Calculated properties

- a-Al2O3 with F at an areal density of 7.2 × 10¹⁴ cm⁻², etch step *AlF + HF(g) → *AlF-F + H (on 1 O) (HF splitting its H-F bond), at a site with one Al that starts bonded to F at 1.78, O at 1.80, O at 1.88, O at 1.88 and O at 1.88 Å, 1.11 nm² cell: transition-state theory on RPBE//r2SCAN+rVV10 (remark: not checked against measurements; a lower path may exist; a surface atom is also pulled from its site; one patch of a glass that a learned potential made; one site of one small amorphous model; the surface is metastable, as it has a lower form) log10 of the rate constant of crossing the barrier in s⁻¹ (from the adsorbed state, 25 °C) 5.4, log10 of the rate constant of crossing the barrier in s⁻¹ (from the adsorbed state, 250 °C) 8.7, log10 of the rate constant of crossing the barrier in s⁻¹ (from the adsorbed state, 600 °C) 10.5
- single ruthenium adatom at a B step with a triangular microfacet on Ru(0001), with Ti in every third edge site: GGA-PBEsol (remark: the same calculation in r2SCAN+rVV10 missed its lab check on barriers; the adatom is metastable, as it's lower once it enters or rearranges the surface; functionals disagree on its spin; the added element's arrangement is assumed) hopping barrier on the upper terrace 0.789 eV, hopping barrier along the step's foot 0.588 eV, barrier for descending the step by a hop, from its upper edge 1.116 eV, Ehrlich-Schwoebel barrier by a hop (descent saddle less terrace saddle) 0.280 eV, barrier for descending the step by exchange, from its upper edge 0.198 eV, Ehrlich-Schwoebel barrier by exchange (descent saddle less terrace saddle) -0.637 eV
- L12 Pd3La in Pm-3m, no. 221: GGA-PBEsol lattice constant a 4.151 Å; vs lab value: a = 4.233 Å (ordered Cu3Au type)
- an isolated pair of neutral Cl and Mn atoms, lowest electronic state found, spin-unrestricted: scalar-relativistic r2SCAN expectation value of S² (0.5 Å apart) 0.00, expectation value of S² (0.6 Å apart) 0.00, expectation value of S² (0.7 Å apart) 2.01, expectation value of S² (0.8 Å apart) 2.01, expectation value of S² (0.9 Å apart) 2.01, expectation value of S² (1 Å apart) 6.00
- 4H-SiC in P63mc, Ru on C's site, 4H polytype, quasi-cubic (k) C site, neutral, averaged over directions: PBEsol (partly with r2SCAN force constants) + T-matrix and Boltzmann transport (remark: the same calculation in r2SCAN missed its lab check; from a small supercell, whose images affect the defect strongly) threshold defect concentration (lowering the lattice thermal conductivity at 300 K by 10%) 2.7e+18 cm⁻³, threshold defect concentration (lowering the lattice thermal conductivity at 300 K by 50%) 4.1e+19 cm⁻³
- interstitial oxygen in amorphous gallium zinc oxide (Ga:Zn = 5:1), at a site where it rests at charge 0 as a peroxide ion, with O bonded to Ga at 1.90 Å, and O bonded to Ga at 1.92 Å, Ga at 2.01 Å, Fermi level at the conduction band minimum, against ½O2: r2SCAN meta-GGA (remark: a learned potential made the glass; not checked against measurements, and a related check on crystals missed; one site in one model) formation energy (charge 0) 1.08 eV, formation energy (charge -2) -1.76 eV
- H-terminated Si(100)-(2×1) (one H per dimer atom), C atom (in C2HF3O2; bonded to 3 F and C) of reacted CF3COOH (inserted into a surface Si-Si bond), coverage = 0.85/nm2: r2SCAN ΔSCF on r2SCAN+rVV10 geometries (remark: other products may be lower; less sure, as electrons probably drifted into a level that the hole pulls down) core-level C 1s binding energy (from the vacuum level of the adsorbate-free surface, calibrated to one measured line) 296.79 eV
- gas-phase ion-pair formation e⁻ + TiCl(NMe2) → TiCl⁺ + NMe2⁻ + e⁻: B2GP-PLYP-D3(BJ)//ωB97X-D3(BJ) (remark: not checked against measurements) thermochemical threshold energy at 0 K 10.13 eV